Simulation summary

Formula, Symmetry, System, Method, Electronic DOS in a window of about ±0.4 eV centered on the Fermi energy [states/eV per atom]
Zr2GaN, P63/mmc, "Pb substituting for Zr, 1 in 16", DFT (LDA), 0.402